PBEsol in Quantum ESPRESSO on r2SCAN+rVV10 geometries gives a freestanding polar orthorhombic (Pmn2_1) HfO<sub>2</sub> (101) slab with 6 cation layers (bare slab, face polarity assigned from the unrelaxed cut, indices in the 3.4 × 5.1 × 3.8 Å basis) (remark: not checked against measurements; the film left that phase as it relaxed, and what it became depends on the search) a surface excess energy per unit area relative to the parent crystal, averaged over both sides of 1.250 J m⁻².